YScAu2Ga2 (P-3m1) by r2SCAN meta-GGA → c-axis resistivity–mean free path product 16.87 10⁻¹⁶ Ω m²
PbSiGe6 (I-4, tetragonal), +3% equibiaxial strain in (001), other strain components zero by GFN1-xTB (tight binding) → lowest ω_opt(Γ) (< 0 if imaginary) 57.45 cm-1
Hf3NbC4 (Cmmm, orthorhombic) by DFT-LDA → theoretical Eg 0.00 eV
Mg2YCo2 (I4/mmm, tetragonal) by PET-OMat-S (machine-learned potential) → bulk modulus B0 72 GPa